Task: estimate the HSE06-D3(BJ)//r²SCAN+rVV10 result for the reaction O-Ti(OtBu)3* + H2O → O-Ti(OH)(OtBu)2* + tBuOH (co-reactant's ligand exchange; following O-H* + Ti(OtBu)4 → O-Ti(OtBu)3* + tBuOH; the grafted Ti is bonded to one O of the surface) on α-cristobalite SiO2(101) with 4.9 single silanols per nm² (1.63 nm² cell).
Answer: slab LUMO energy relative to vacuum after the reaction step (any gaseous product removed) -1.80 eV